Simulation summary

At the PET-MAD-S 1.6 (machine-learned potential) level, the copper zinc tin oxide Cu2ZnSnO4 (space group C2/m) shows an atomic volume of 12.5 Å3/atom. According to r2SCAN+D3(BJ), InSbS3 (space group C2/m) (-0.5% biaxial strain in the (100) plane) has an atomic volume of 24.2 Å3/atom. According to DFT-PBEsol, the yttrium palladium phosphide YPdP (space group P63/mmc) has a min. optical phonon freq. at Γ (imag. as negative) of 53.67 cm-1. According to DFT-HSE06, rutile germanium dioxide (space group P42/mnm) (+6.75% shear deformation between [001] and [110]) has a min. optical phonon freq. at Γ (imag. as negative) of 169.8 cm-1. At the DFT-HSE06 level, Mg2GeSiAs4 (space group I-4) (cell parameters taken from Mg2SnSiAs4) shows a calculated minimum direct band gap of 1.597 eV. At the DFT-r2SCAN level, the rubidium silver rhodium fluoride RbAg2RhF6 (space group R-3) (biaxial ε_∥ = +1.6%, (11-20) plane) shows a calculated minimum direct band gap of 2.273 eV. According to r2SCAN+D3(BJ), intermetallic NbPdGa (space group Fmm2) has an atomic volume of 15.2 Å3/atom. According to DFT-r2SCAN, BeCd6SeTe6 (space group R3m) has an atomic volume of 32.7 Å3/atom. At the r2SCAN+SOC level, intermetallic Ag4Al3 (space group Immm) (biaxial ε_∥ = +2%, (001) plane) shows a density of states within about 0.2 eV of the Fermi energy of 0.264 states/eV per atom. At the DFT (LDA) level, B5N4Sb (space group I-4) shows an atomic volume of 7.7 Å3/atom. At the DFT (LDA) level, Ni2Ag3 (space group R-3m) (remark: doubtful: it includes the strain energy of another functional's geometry) shows an E_form of 0.28 eV atom⁻¹. According to WC, Ti6GaN (space group R-3) has a density of states within about 0.2 eV of the Fermi energy of 0.994 states/eV per atom. At the PBE0 level, In3P2Bi (space group I-4m2) (on the lattice of In3P2Sb) shows a calculated minimum direct band gap of 0.595 eV. According to optB86b-vdW, Bi3SbSe4Te2 (space group Cm) (remark: doubtful: it includes the strain energy of another functional's geometry) has a ΔH_mix relative to Sb2Se2Te (R3m) and Bi2Se2Te (R3m) of 6.146 meV/atom. According to rSCAN, TaNbMo2 (space group Fm-3m) has an atomic volume of 16.6 Å3/atom. At the rMS-RPBEl level, GePdNi2Si2 (space group P4mm) (cell parameters taken from PtPdNi2Si2) shows a density of states within about 0.2 eV of the Fermi energy of 0.423 states/eV per atom.